O vacancy decorated with 2 H atoms in the interfacial region of Al₂O₃ on GaN(0001), depth 0.8 Å in a-Al₂O₃ from interface 1 with the Ga face (0001) of GaN by TASK (remark: one site in one model; the same calculation in HSE06 missed its lab check) => transition level above valence band of GaN (+2/0) 1.74 eV
Ga vacancy near the interface of a HfO₂ layer on a GaN(0001) substrate, GaN (0001) Ga-face against HfO₂, interface 1, 6.1 Å into GaN, site bonded to 4 N by HISS (remark: one site in one model; a metastable level in HSE06; the defect moves or rebonds away from this site; a broken-symmetry spin state; the same calculation in HSE06 missed its lab check) => transition level above valence band of GaN (+2/+1) 1.03 eV
vacant Ga site near the interface of pseudomorphic Al₀.₅Ga₀.₅N on GaN(0001), GaN (0001) Ga-face against Al₀.₅Ga₀.₅N, interface 1, 6.2 Å into GaN, site bonded to 4 N by HSE06 hybrid DFT (remark: one site in one model; this method missed its lab check) => transition level above valence band of GaN (0/-1) 1.38 eV, transition level below conduction band of GaN (0/-1) 1.83 eV, transition level above valence band of Al0.5Ga0.5N (0/-1) 1.86 eV, transition level below conduction band of Al0.5Ga0.5N (0/-1) 2.29 eV, transition level above valence band of GaN (-1/-2) 1.82 eV, transition level below conduction band of GaN (-1/-2) 1.39 eV
an N vacancy with added H near the interface of Si3N4 on the polar faces of GaN, 3.9 Å into the GaN from interface 1, the Ga face, (0001), of GaN against Si3N4 by HISS (remark: one site in one model; the passivant doesn't stay bonded at the defect; the same calculation in HSE06 missed its lab check) => transition level above valence band of GaN (+2/0) 2.55 eV
an O vacancy with added 2 H near the interface of SiO2 on GaN(1-100), 0.7 Å into the amorphous SiO2 from interface 1 by TASK (remark: one site in one model; a metastable level in HSE06; the passivant doesn't stay bonded at the defect; the same calculation in HSE06 missed its lab check) => transition level above valence band of GaN (+4/+3) 0.97 eV
Ga vacancy near the interface of an Al₂SiO₅ layer on a GaN(0001) substrate, 0.8 Å into the GaN from interface 1 (Ga-face (0001) GaN against Al₂SiO₅), site bonded to 3 N + 1 O by r2SCAN meta-GGA (remark: one site in one model; the defect moves or rebonds away from this site; includes a wider rearrangement of the stack; not converged with the cell's size; the same calculation in HSE06 missed its lab check) => transition level above valence band of GaN (+3/+1) 0.82 eV
Al vacancy near the heterointerface of Al₀.₂₅Ga₀.₇₅N grown pseudomorphically on GaN(0001), interface 2: N-polar GaN(0001̄) in contact with Al₀.₂₅Ga₀.₇₅N, site 1.0 Å into Al₀.₂₅Ga₀.₇₅N with 4 N neighbours by HISS (remark: one site in one model; the same calculation in HSE06 missed its lab check) => transition level above valence band of GaN (0/-1) 1.61 eV, transition level above valence band of GaN (-1/-2) 2.21 eV, transition level above valence band of GaN (-2/-3) 2.64 eV